First-principles data

low-density a-InGaZnO$_4$ model with ρ = 5.53 g·cm⁻³, Zn atom (bonded to 4 O; 2.89 Å from the defect) at interstitial H (charge -1; as H on metal; nearest metals In at 2.0 Å, In at 2.0 Å, Zn at 2.4 Å, Zn at 2.9 Å and In at 3.1 Å) by DFT (r2SCAN) (remark: not checked against measurements; a learned potential made the glass; usually not the lowest form at this charge; without the cell's charged background, about 0.2 eV higher per unit of positive charge; with the core hole its sign may differ) => Zn 1s binding energy shift in the initial-state approximation, relative to the Zn mean in the pristine film -0.33 eV, initial-state ΔBE(Zn 1s) vs. the same atom without the defect -0.01 eV